DFT results

Q: What does HISS give for BeCdSe2(100) surface (Pmn2_1, no. 31) (film 11.7 angstroms in thickness)?
A: The valence band maximum below the vacuum level is 6.72 eV.

Q: What does N12-SX give for Ba2CaS3(100) surface (Immm, no. 71) (film 4.3 angstroms in thickness)?
A: The valence band maximum below the vacuum level is 4.54 eV.

Q: What does PBEsol give for the (001) surface of CsInBr2 (C2/c) (6.7 Å film)?
A: The valence band maximum below the vacuum level is 4.38 eV.

Task: estimate the vdW-DF-cx result for Ga5AlN3As3(10-10) surface (P31m, no. 157) (film 10.7 angstroms in thickness).
Answer: valence band maximum below the vacuum level 4.48 eV